Simulation summary

Compound; Space group; System; Theory; Remark; ΔEf [eV]
WMoO6; P4cc; neutral O vacancy (next to 1 W), 32-atom cell, from the pure elements; PBE; -; 2.56
α-cristobalite SiO2; -; neutral vacant O site, 24-atom simulation cell, Si-rich chemical potentials; PET-OMat-S (machine-learned potential); -; 0.87
InGa3Al2P6; P-4m2, no. 115; neutral P-on-Al antisite, 24-atom supercell, referenced to the pure elements; PET-OMat-S (machine-learned potential); -; 2.95
W2SSeTe2; P3m1, no. 156; neutral H interstitial defect, 24-atom supercell, referenced to the pure elements; r2SCAN+rVV10; -; 1.32
In3As2Sb; Pm, no. 6; neutral Sb-on-In antisite (site 1 of 6), 24-atom supercell, referenced to the pure elements; LDA; doubtful: it includes the strain energy of another functional's geometry; 1.21
GaTe; -; neutral vacant Ga site (site 3 of 3) in a sheet, 36-atom simulation cell, Te-rich chemical potentials; PET-OMat-S (machine-learned potential); -; 1.50
ZrWS2; Pmm2, no. 25; neutral vacant S site (next to 4 W and 2 Zr), 32-atom supercell, referenced to the pure elements; PBE; -; 1.89
cubic Na2WO4; -; neutral Na-on-W antisite, 56-atom supercell, referenced to the pure elements; r²SCAN; doubtful: it includes the strain energy of another functional's geometry; 15.98
GeSi3; R3; neutral Ge vacancy (site 2 of 3), 24-atom cell, Si-rich; PBEsol; -; 3.37
alpha-Mg3Sb2; -; neutral vacant Mg site (7-fold site), biaxially strained by -1.5% in the (0001) plane, supercell of 45 atoms, magnesium-rich; BLYP; doubtful: it includes the strain energy of another functional's geometry; 1.21
ZrTiS2Se2; P-3m1, no. 164; neutral S-on-Se antisite, 24-atom supercell, referenced to the pure elements; LDA; doubtful: it includes the strain energy of another functional's geometry; -0.54
Al3P2As; P3m1, no. 156; neutral Al-on-P antisite (site 2 of 2), -1.2% biaxial strain in the (0001) plane (cubic {111}), 24-atom supercell, referenced to the pure elements; PBEsol; doubtful; 3.89
CuInGeSe4; I-4, no. 82; neutral vacant In site, 35-atom supercell, referenced to the pure elements; PET-OMat-S+D3(BJ) (machine-learned potential); -; 2.94
BaSrHf2O6; Cmmm, no. 65; neutral Li interstitial defect, 30-atom supercell, referenced to the pure elements; MACE-MPA-0 (machine-learned potential); -; 1.62
ordered In0.2Ga0.8As; Cm, no. 8; neutral In-on-Ga antisite (site 2 of 4), 30-atom supercell, referenced to the pure elements; r²SCAN; doubtful: it includes the strain energy of another functional's geometry; -0.01
beta-RuP4; -; neutral vacant Ru site (site 1 of 2), 30-atom simulation cell, P-rich chemical potentials; MACE-MPA-0 (machine-learned potential); -; 1.25